DFT results

When a Zn atom (bonded to 5 O; 2.89 Å from the defect) at interstitial H (charge -1; as H on metal; nearest metals Zn at 1.6 Å, In at 1.9 Å, Zn at 2.9 Å, In at 3.1 Å and Ga at 3.2 Å) in amorphous InGaZnO4 quenched at 270 K/ps is calculated with r2SCAN meta-GGA (remark: such values missed their lab check; a learned potential made the glass; usually not the lowest form at this charge), the C_Q (e²qQ/h) of ⁶⁷Zn is 16.1 MHz and the η_Q is 0.86. We ran r2SCAN meta-GGA on a Zn atom (bonded to 4 O at 1.89 to 2.01 Å) in amorphous multicomponent oxide with In, Ga and Zn cations in a mole ratio of 2:1:2 (pristine structure from quench run 1) (remark: such values missed their lab check; a learned potential made the glass) and found that its C_Q (e²qQ/h) of ⁶⁷Zn is 25.3 MHz and its η_Q is 0.83. When a Zn atom (bonded to 4 O; 3.90 Å from the defect) at an O vacancy (charge 0; the missing O was bonded to 2 In and 2 Zn; nearest metals In at 1.8 Å, In at 2.2 Å, Zn at 2.4 Å, Zn at 3.0 Å and Zn at 3.4 Å) in amorphous In-Ga-Zn oxide (In:Ga:Zn = 1:1:4) is calculated with LAK on r²SCAN geometries (remark: such values missed their lab check; a learned potential made the glass; it may ionize in a larger cell), the C_Q (e²qQ/h) of ⁶⁷Zn is 19.6 MHz. We ran r²SCAN with semicore states on a Zn atom (bonded to 4 O at 1.92 to 2.07 Å) in amorphous In-Zn-O with In:Zn = 1:3 (pristine structure from quench run 1) (remark: such values missed their lab check; a learned potential made the glass) and found that its C_Q (e²qQ/h) of ⁶⁷Zn is -20.9 MHz. We ran LAK on r²SCAN geometries on a Zn atom (bonded to 4 O; to 5 O without the defect; 3.49 Å from the defect) at interstitial H (charge +1; as a hydroxyl; nearest metals Zn at 2.2 Å, Zn at 2.5 Å, Zn at 2.5 Å, In at 2.7 Å and Zn at 3.1 Å) in amorphous In-Ga-Zn oxide (In:Ga:Zn = 1:1:2) (remark: such values missed their lab check; a learned potential made the glass) and found that its C_Q (e²qQ/h) of ⁶⁷Zn is -24.5 MHz. When a Zn atom (bonded to 4 O; 3.27 Å from the defect) at an O vacancy holding one H (charge +1; as H on metal; the missing O was bonded to 4 Zn; nearest metals Zn at 1.8 Å, Zn at 2.0 Å, Zn at 2.5 Å, Zn at 3.0 Å and Ga at 3.0 Å) in amorphous Ga-Zn oxide (Ga:Zn = 1:2) is calculated with r2SCAN meta-GGA (remark: such values missed their lab check; a learned potential made the glass), the C_Q (e²qQ/h) of ⁶⁷Zn is 28.0 MHz and the η_Q is 0.51. When a Zn atom (bonded to 4 O at 1.85 to 2.13 Å) in amorphous multicomponent oxide with In, Ga and Zn cations in a mole ratio of 2:2:1 (pristine structure from quench run 1) is calculated with r²SCAN with semicore states (remark: such values missed their lab check; a learned potential made the glass), the C_Q (e²qQ/h) of ⁶⁷Zn is 35.3 MHz. We ran LAK on r²SCAN geometries on a Zn atom (bonded to 3 O; to 4 O without the defect; 1.66 Å from the defect) at an O vacancy (charge 0; the missing O was bonded to 4 Zn; nearest metals Zn at 1.4 Å, Zn at 1.7 Å, Zn at 2.1 Å, Zn at 2.5 Å and Zn at 3.6 Å) in amorphous In-Zn-O with In:Zn = 1:5 (remark: such values missed their lab check; a learned potential made the glass) and found that its C_Q (e²qQ/h) of ⁶⁷Zn is -16.6 MHz. We ran LAK on r²SCAN geometries on a Zn atom (bonded to 5 O at 1.98 to 2.11 Å) in amorphous multicomponent oxide with In, Ga and Zn cations in a mole ratio of 3:1:1 (pristine structure from quench run 2) (remark: such values missed their lab check; a learned potential made the glass) and found that its C_Q (e²qQ/h) of ⁶⁷Zn is 17.0 MHz. We ran r2SCAN meta-GGA on a Zn atom (bonded to 4 O at 1.95 to 2.09 Å) in amorphous multicomponent oxide with In, Ga and Zn cations in a mole ratio of 5:1:6 (pristine structure from quench run 1) (remark: such values missed their lab check; a learned potential made the glass) and found that its C_Q (e²qQ/h) of ⁶⁷Zn is 21.9 MHz and its η_Q is 0.36. When a Zn atom (bonded to 4 O; 2.79 Å from the defect) at interstitial H (charge -1; as H on metal; nearest metals Zn at 1.6 Å, In at 1.9 Å, Zn at 2.7 Å, Zn at 2.8 Å and Zn at 2.8 Å) in amorphous In-Zn-O with In:Zn = 1:2 is calculated with HSE06 on r²SCAN geometries (remark: such values missed their lab check; a learned potential made the glass; the structure isn't a minimum in HSE06; usually not the lowest form at this charge), the C_Q (e²qQ/h) of ⁶⁷Zn is -18.8 MHz. When a Zn atom (bonded to 4 O; 3.34 Å from the defect) at interstitial H (charge -1; as H on metal; nearest metals In at 1.9 Å, In at 2.1 Å, In at 3.0 Å, Zn at 3.3 Å and Ga at 3.6 Å) in amorphous multicomponent oxide with In, Ga and Zn cations in a mole ratio of 4:2:3 is calculated with r2SCAN meta-GGA (remark: such values missed their lab check; a learned potential made the glass; usually not the lowest form at this charge), the C_Q (e²qQ/h) of ⁶⁷Zn is -33.5 MHz and the η_Q is 0.73. We ran HSE06 on r²SCAN geometries on a Zn atom (bonded to 4 O; 2.61 Å from the defect) at interstitial H (charge +1; as a hydroxyl; nearest metals Zn at 2.4 Å, In at 2.5 Å, Zn at 2.6 Å, In at 2.6 Å and In at 2.7 Å) in amorphous In-Zn-O with In:Zn = 1:1 (remark: such values missed their lab check; a learned potential made the glass) and found that its C_Q (e²qQ/h) of ⁶⁷Zn is -10.2 MHz. We ran r2SCAN meta-GGA on a Zn atom (bonded to 5 O; 3.94 Å from the defect) at an O vacancy (charge 0; the missing O was bonded to 2 In and 1 Ga; nearest metals In at 1.5 Å, In at 1.6 Å, Ga at 2.9 Å, Ga at 3.1 Å and In at 3.4 Å) in amorphous In-Ga-Zn oxide (In:Ga:Zn = 3:1:2) (remark: such values missed their lab check; a learned potential made the glass; it may ionize in a larger cell; includes a lasting rearrangement of the glass) and found that its C_Q (e²qQ/h) of ⁶⁷Zn is 26.9 MHz and its η_Q is 0.69. We ran r²SCAN with semicore states on a Zn atom (bonded to 4 O at 1.96 to 2.02 Å) in amorphous Ga-Zn oxide (Ga:Zn = 1:5) (defect-free, quenched sample 2) (remark: such values missed their lab check; a learned potential made the glass) and found that its C_Q (e²qQ/h) of ⁶⁷Zn is -15.0 MHz. We ran LAK on r²SCAN geometries on a Zn atom (bonded to 5 O at 2.01 to 2.16 Å) (the higher in coupling of 2 such) in amorphous In-Ga-Zn oxide (In:Ga:Zn = 1:3:6) (defect-free, quenched sample 4) (remark: such values missed their lab check; a learned potential made the glass) and found that its C_Q (e²qQ/h) of ⁶⁷Zn is 17.2 MHz.